First-principles data

amorphous Hf2Si2O5N2, one Ar atom, at one cell's bottleneck, in a ring of 2 Hf, 4 Si, 2 N and 4 O atoms, centred 1.83 Å from the nearest atom of the undisturbed glass, closest contact Ar to O 2.43 Å, at the transition state; r²SCAN+rVV10 (remark: a learned potential made the glass); harmonic wavenumber of the guest with the glass held still (highest mode): 350 cm-1; harmonic wavenumber of the guest with the glass held still (2nd highest mode): 300 cm-1
rock salt PbSe (space group Fm-3m), Ta in an interstitial position, with the pure elements as reservoirs; r²SCAN+rVV10 with HSE06 band edges (remark: a lower state may be missing; an unsure finite-size correction; not checked against measurements); formation energy with Fermi level in mid gap: 1.62 eV; most stable charge with Fermi level in mid gap: 5 e
2×1-reconstructed (100) face of silicon with one hydrogen atom chemisorbed on every dimer atom, gain peak (mostly the antisymmetric C-H stretch of CH3 bonded to C; the lower in wavenumber of 2 such) in the infrared difference spectrum (after less before, reacting groups only, field normal to the surface, 20 cm-1 line width) of the step Si-H* + Hf(MeCp)2Me(OMe) → Si-Hf(MeCp)2(OMe)* + CH4, 1.2 nm² cell; r²SCAN+rVV10 (remark: the product may have lower forms); harmonic wavenumber: 3076 cm-1
amorphous Ga-Zn oxide (Ga:Zn = 1:2), Zn atom (bonded to 4 O; 3.18 Å from the defect) at interstitial H (charge -1; as H on metal; nearest metals Zn at 1.6 Å, Ga at 2.9 Å, Zn at 3.0 Å, Zn at 3.2 Å and Ga at 3.4 Å); LAK on r²SCAN geometries (remark: such values missed their lab check; a learned potential made the glass; usually not the lowest form at this charge); quadrupole coupling C_Q of ⁶⁷Zn: 15.3 MHz
(2×2)-O/Ru(0001) (0.25 ML, hcp hollow), O atom (bonded to C, and to Ru of the surface; accepting an H bond from O) of intact adsorbed 2,2,6,6-tetramethyl-3,5-heptanedione (enol), coverage 0.57 per nm²; r²SCAN ΔSCF on r²SCAN+rVV10 geometries (remark: its lab check passed, but had no case like this); core-level O 1s binding energy (from the Fermi level, calibrated to one measured line): 531.28 eV
hexagonal La2O3 (space group P-3m1), Pt_{i} migration, path: the lowest for long-range travel within one plane, charge +2; hybrid DFT (HSE06) (remark: not checked against measurements); migration barrier: 2.01 eV
reaction AlH(Cp)* → Al(Cp)* + H* on Al/Cu-terminated η2-CuAl(001) (axes b < c < a); harmonic transition-state theory on rev-vdW-DF2 (remark: this method missed its lab check on barriers); log10 of the forward rate constant in s⁻¹ (200 °C): 8.5; log10 of the forward rate constant in s⁻¹ (300 °C): 9.3; log10 of the forward rate constant in s⁻¹ (400 °C): 9.8; log10 of the backward rate constant in s⁻¹ (300 °C, per site at unit coverages): 11.6
m-HfO2, Sr substituting for Hf, charge -1, spin 1/2, about C1 symmetry, nucleus: O with 1 O at 2.09 Å and 4 Hf at 2.18 to 2.43 Å, 2.09 Å from the atom with the most spin; r²SCAN on HSE06 geometries (remark: this charge is never the stable one; in a test radical the isotropic part was over 25% off the all-electron value); isotropic ¹⁷O hyperfine coupling a: -97.9 MHz; axial ¹⁷O hyperfine coupling b (A∥ = a + 2b): -65.2 MHz